Calculated properties

| formula | symmetry | theory | remark | result |
|---|---|---|---|---|
| HfZrCuZn | P4mm, No. 99 | r2SCAN+SOC | - | density of states within about 0.2 eV of the Fermi level 0.965 states/eV per atom; mean Fermi velocity 2.311 10⁵ m/s |
| WAl | P4/nmm, No. 129 | DFT (r2SCAN) | without LO-TO splitting | highest zone-center phonon 375 cm⁻¹ |